First-principles data

Q: What does r²SCAN give for rhombohedral Ba3SiSe4O [R3m, #160]?
A: The mean high-frequency relative permittivity is 4.718, the long-wavelength refractive index n∞ averaged over polarisation directions is 2.172 and the Δn (ne − no) is -0.196.

Q: What does r2SCAN+D3(BJ) give for tetragonal Hf2SiGeO8 [I-4m2, #119]?
A: The mean high-frequency relative permittivity is 3.833, the long-wavelength refractive index n∞ averaged over polarisation directions is 1.958 and the Δn (ne − no) is 0.076.